formula	symmetry	case	method	remark	valence band maximum below the vacuum level [eV]
Ca₃InN₃(0001)	P6₃/m, #176	12.5 Å thick	LDA	-	4.37
β-Ca₃N₂(101̄0)	-	7.1 Å thick	SCAN	-	2.08
Ra₂TeF₂(100)	I4/mmm, #139	4.4 Å thick	r2SCAN	-	3.44
Al₂SiTe(110)	I4̄2d, #122	18.9 Å thick	r2SCAN	-	5.13
Ca₂Ge₃O₈(110)	C2/m, #12	10.3 Å thick	HSE06	-	7.69
ScInS₃	-	neutral vacancy on the Sc sublattice (VSc) in a sheet, 20 atoms per supercell	BLYP	doubtful: the cell, or its vacuum, may be too small for this result	5.97
AgIn2Te3I	Cm	(010) surface, 8.9 Å film	HSE06	-	5.45
double perovskite Sr₂InNbO₆(010)	P2₁/c, #14	8.6 Å thick	PBEsol	-	5.78
AgInS2	Pmn21	(100) surface, 6.2 Å film	r2SCAN	-	5.94
ZrBrCl	R3m, #160	free-standing 2D crystal, thickness of 2 layers	r2SCAN	doubtful	4.18
PbSn2Te3	Immm	(010) surface, 15.9 Å film	HISS+SOC	-	4.43
Ga₄TeSeS₂	Pm, #6	free-standing 2D crystal, 1 ML	LDA	doubtful	5.53
Pb₃CdSSe₃	-	neutral antisite Pb on the Cd sublattice (PbCd) in a sheet, 32 atoms per supercell	PBEsol	doubtful	4.51
Ge₃O₄	-	(010) surface slab, ~12 Å thick, outermost O replaced by S	vdW-DF-C09	-	4.81
Cd₃S₂Te(112̄0)	P3m1, #156	10.7 Å thick	LDA	-	5.62
Li₂ZrO₃(100)	Cmmm, #65	8.4 Å thick	PBEsol	-	5.73
In5P2AsSb2	Imm2	(100) surface, 4.4 Å film	HSE06	-	5.50
HfSnPtS₆	-	free-standing 2D crystal	LDA	-	6.75
Cu₂HgSiSeTe₃(010)	Cm, #8	4.3 Å thick	HSEsol	doubtful: the cells may differ in a second way, such as a distortion that only some of them made, so their differences needn't come from the stated change	5.79
RbCaCO₃F(112̄0)	P6̄m2, #187	10.2 Å thick	HSE06	-	6.64
MgV2Cl6	C2/m	sheet, 2 layers	r²SCAN+D3(BJ)	not the ground state	5.32
Ga₂Ge₂O₇(010)	P2₁/c, #14	14.6 Å thick	r2SCAN	-	8.05
NaO₂Cl(001)	C2/c, #15	11.4 Å thick	PBEsol	-	4.99
Cu₂ZrF₈(101)	I422, #97	9.4 Å thick	PBEsol	-	8.28